Simulation summary

According to RPBE, interstitial S at a high-Σ asymmetric grain boundary in bcc Mo (Σ75, (3 $\bar{4}$ 0)/(2 $\bar{1}$1 10), 52.2°) (site ranked 1 of 93 from the most stable by a learned potential, 0.67 solute atoms per nm²) (remark: not checked against measurements) has an E$_{seg}$ relative to the most stable site in bulk Mo (negative if bound) of -2.71 eV.